Computed values

Q: What does TASK give for missing O atom with N added, near the boundary of amorphous HfO2 on amorphous InGa3Zn2O8 (5.8 Å into the a-HfO2 from interface 1) (remark: one site in one model; shallow levels aren't counted; includes a wider rearrangement of the stack)?
A: The lowest-formation-energy charge state with the Fermi level at the valence band edge of amorphous InGa3Zn2O8 is 4 e and the thermodynamically stable charge state for E_F at the a-InGa3Zn2O8 CBM is -1 e.